Calculated properties

Task: estimate the r²SCAN result for chlorine trapped by the iridium vacancy in IrAl [Pm-3m] (Cl next to 8 Al and 1 Ir) (remark: the real crystal is probably full of vacancies, unlike this ideal one).
Answer: Cl LVM energy (lowest of 3 modes, fixed host) 22 meV, Cl LVM energy (middle of 3 modes, fixed host) 22 meV and highest vibrational mode energy ħω of Cl (host atoms fixed) 28 meV

Q: What does r²SCAN give for interstitial chlorine (Cl_i) diffusion in ScAl [Pm-3m] (at the highest saddle for diffusion in three dimensions, Cl next to 1 Al and 2 Sc, host Al displaced off the lattice sites)?
A: The lower vibrational energy ħω of Cl perpendicular to the migration path (host atoms fixed) is 32 meV and the higher Cl vibrational frequency ħω normal to the jump path in a rigid host lattice is 45 meV.

Q: What does r²SCAN give for interstitial chlorine in scandium trialuminide [Pm-3m] (most stable site, Cl next to 4 Al and 2 Sc, host Al displaced off the lattice sites)?
A: The Cl LVM energy (lowest of 3 modes, fixed host) is 16 meV, the Cl LVM energy (middle of 3 modes, fixed host) is 26 meV and the highest vibrational mode energy ħω of Cl (host atoms fixed) is 38 meV.

Q: What does r²SCAN give for chlorine trapped by the gold vacancy in purple plague [Fm-3m] (Cl next to 8 Al) (remark: it has a very soft mode at the vacancy, so its vibrations are rough)?
A: The Cl LVM energy (lowest of 3 modes, fixed host) is 6 meV, the Cl LVM energy (middle of 3 modes, fixed host) is 7 meV and the highest vibrational mode energy ħω of Cl (host atoms fixed) is 10 meV.

Q: What does r²SCAN give for Cl trapped at a vacancy in W [Im-3m] (Cl next to 9 W)?
A: The Cl LVM energy (lowest of 3 modes, fixed host) is 25 meV, the Cl LVM energy (middle of 3 modes, fixed host) is 25 meV and the highest vibrational mode energy ħω of Cl (host atoms fixed) is 26 meV.

Task: estimate the r²SCAN result for interstitial chlorine in nickel monosilicide [Pnma] (most stable site, Cl takes a site of Si and pushes that atom out, Cl next to 6 Ni and 3 Si, one Si atom moved from its own site to a site of Ni, host Ni displaced off the lattice sites).
Answer: Cl LVM energy (lowest of 3 modes, fixed host) 20 meV, Cl LVM energy (middle of 3 modes, fixed host) 21 meV and highest vibrational mode energy ħω of Cl (host atoms fixed) 26 meV

Task: estimate the r²SCAN result for interstitial chlorine in palladium [Fm-3m] (most stable site, Cl next to 6 Pd) (remark: run without spin, though r2SCAN would give the crystal moments).
Answer: Cl LVM energy (lowest of 3 modes, fixed host) 40 meV, Cl LVM energy (middle of 3 modes, fixed host) 40 meV and highest vibrational mode energy ħω of Cl (host atoms fixed) 40 meV

Q: What does r²SCAN give for chlorine trapped by the aluminum vacancy in nickel monoaluminide [Pm-3m] (Cl next to 8 Ni and 5 Al)?
A: The Cl LVM energy (lowest of 3 modes, fixed host) is 18 meV, the Cl LVM energy (middle of 3 modes, fixed host) is 18 meV and the highest vibrational mode energy ħω of Cl (host atoms fixed) is 18 meV.